First-principles data

We ran RPBE on a Ga atom occupying an Al lattice site (GaAl) in A15 AlMo<sub>3</sub> (Pm-3n, No. 223) (1 in every 8 substituted) and found that its density of states within about 0.4 eV of the Fermi level is 0.452 states/eV per atom.

We ran PBEsol+U on a neutral Ca-site vacancy (VCa) in infinite-layer CaCuO<sub>2</sub> (supercell size: 32 atoms) and found that its density of states within about 0.4 eV of the Fermi level is 0.291 states/eV per atom.

When Na (Im-3m) is calculated with PBEsol+D3(BJ) (remark: doubtful), the density of states within about 0.4 eV of the Fermi level is 0.481 states/eV per atom.

When Al<sub>4</sub>W (P1, No. 1) is calculated with LDA (remark: doubtful), the density of states within about 0.4 eV of the Fermi level is 0.284 states/eV per atom.

When C<sub>4</sub>NbZr<sub>3</sub> (R-3m, No. 166) is calculated with PBE, the density of states within about 0.4 eV of the Fermi level is 0.247 states/eV per atom.

We ran PBEsol on a neutral Ge-site vacancy (VGe) (site 2 of 5) in Ge<sub>7</sub>Sn (Amm2, No. 38) (supercell size: 32 atoms) and found that its density of states within about 0.4 eV of the Fermi level is 0.191 states/eV per atom.

When CGe<sub>3</sub>Pb<sub>2</sub>Si<sub>2</sub> (Fmm2, No. 42) is calculated with optB88-vdW, the density of states within about 0.4 eV of the Fermi level is 0.334 states/eV per atom.

When elemental bismuth (Im-3m, No. 229) is calculated with PBE+D3 (remark: doubtful), the density of states within about 0.4 eV of the Fermi level is 0.613 states/eV per atom.

When NbP<sub>2</sub>Ta (Pmm2, No. 25) is calculated with r2SCAN (remark: doubtful: the average over energy may be far from the value at the Fermi level itself, and can even change the other way), the density of states within about 0.4 eV of the Fermi level is 0.212 states/eV per atom.

When CdSnTe<sub>3</sub> (R3m, No. 160) is calculated with PBEsol, the density of states within about 0.4 eV of the Fermi level is 0.580 states/eV per atom.

When Cd<sub>2</sub>Mg<sub>2</sub>SeTe<sub>3</sub> (Pmmm, No. 47) is calculated with r2SCAN, the density of states within about 0.4 eV of the Fermi level is 0.117 states/eV per atom.

We ran r2SCAN+rVV10 on an Au atom occupying an Ag lattice site (AuAg) (next to 12 Ag) in Ag<sub>3</sub>Al<sub>4</sub> (I4/mmm, No. 139) (16.7% Au doping) (remark: doubtful) and found that its density of states within about 0.4 eV of the Fermi level is 0.285 states/eV per atom.

When a neutral Ta-site vacancy (VTa) in tantalum(III) nitride (P6<sub>3</sub>/mmc, No. 194) (supercell size: 36 atoms) is calculated with SCAN, the density of states within about 0.4 eV of the Fermi level is 0.208 states/eV per atom.

When Ru substituting for Fe in ilmenite TiFeO3 (R-3) (1 in 8) is calculated with PBEsol, the density of states within about 0.4 eV of the Fermi level is 0.342 states/eV per atom, the spin polarisation near the Fermi level is -95.12 %, the net spin moment of the cell is 28 μB and the largest spin moment on one atom is 3.309 μB.

We ran PBEsol on Br<sub>3</sub>PSc<sub>2</sub> (P4/mmm, No. 123) and found that its density of states within about 0.4 eV of the Fermi level is 0.331 states/eV per atom.

When neutral antisite Nb on the vanadium sublattice (Nb<sub>V</sub>) (site 2 of 2) in NbO<sub>8</sub>V<sub>2</sub>W (Cmm2, No. 35) (supercell size: 24 atoms) is calculated with PBE, the density of states within about 0.4 eV of the Fermi level is 0.382 states/eV per atom, the spin polarisation near the Fermi level is 20.88 %, the net spin moment of the cell is 4.74 μB and the largest spin moment on one atom is 1.695 μB.

We ran revTPSS on CoCu (P4/mmm, No. 123) and found that its density of states within about 0.4 eV of the Fermi level is 0.837 states/eV per atom, its spin polarisation near the Fermi level is -63.36 % and its largest spin moment on one atom is 1.711 μB.

When a neutral Si vacancy (site 6 of 6) in GeC3Si6 (Cm) (30-atom cell) is calculated with GFN1-xTB (tight binding), the density of states within about 0.4 eV of the Fermi level is 0.221 states/eV per atom.

We ran r2SCAN on a N atom occupying a C lattice site (NC) (site 5 of 6) in C<sub>6</sub>Nb<sub>3</sub>Si<sub>2</sub>Zr (P3m1, No. 156) (4.17% N doping) and found that its density of states within about 0.4 eV of the Fermi level is 0.261 states/eV per atom.

When a neutral Ti-site vacancy (VTi) (next to 3 C) in CIn<sub>2</sub>NTi<sub>4</sub> (P-3m1, No. 164) (supercell size: 32 atoms) is calculated with PBEsol, the density of states within about 0.4 eV of the Fermi level is 0.540 states/eV per atom.

When Mo<sub>5</sub>Ta (P4/mmm, No. 123) is calculated with PBEsol, the density of states within about 0.4 eV of the Fermi level is 0.555 states/eV per atom.

When Zn substituting for Mg in MgHf2N3I (P4/mmm) (1 in 4) is calculated with PBE (remark: doubtful), the density of states within about 0.4 eV of the Fermi level is 0.216 states/eV per atom.

When a neutral Ti-site vacancy (VTi) in Co<sub>7</sub>Ge<sub>6</sub>Ti<sub>4</sub> (Im-3m, No. 229) (supercell size: 34 atoms) is calculated with PBEsol, the density of states within about 0.4 eV of the Fermi level is 0.627 states/eV per atom.

We ran PBE on a neutral La vacancy in LaAuAl3 (I4mm) (25-atom cell) and found that its density of states within about 0.4 eV of the Fermi level is 0.388 states/eV per atom.

When AuInSn (Amm2, No. 38) is calculated with optB88-vdW, the density of states within about 0.4 eV of the Fermi level is 0.390 states/eV per atom.

When α-scandium is calculated with LDA, the density of states within about 0.4 eV of the Fermi level is 1.796 states/eV per atom.

We ran PBE on Al<sub>3</sub>Co<sub>2</sub>Ga<sub>3</sub>Pt<sub>2</sub> (Pm, No. 6) and found that its density of states within about 0.4 eV of the Fermi level is 0.492 states/eV per atom.

When Al<sub>2</sub>CuNi (P4/mmm, No. 123) is calculated with LDA (remark: doubtful: the average over energy may be far from the value at the Fermi level itself, and can even change the other way), the density of states within about 0.4 eV of the Fermi level is 0.237 states/eV per atom.

When Sn7Ge (P-43m) is calculated with LDA, the density of states within about 0.4 eV of the Fermi level is 0.102 states/eV per atom.

When Ge<sub>2</sub>Si<sub>4</sub>W<sub>3</sub> (C2/m, No. 12) is calculated with r2SCAN, the density of states within about 0.4 eV of the Fermi level is 0.128 states/eV per atom.

When neutral antisite W on the Ti sublattice (WTi) (site 2 of 2) in Si<sub>8</sub>Ti<sub>3</sub>W (C2, No. 5) (supercell size: 36 atoms) is calculated with r2SCAN, the density of states within about 0.4 eV of the Fermi level is 0.378 states/eV per atom.

When VNbCN (R3m) is calculated with PBE, the density of states within about 0.4 eV of the Fermi level is 0.472 states/eV per atom.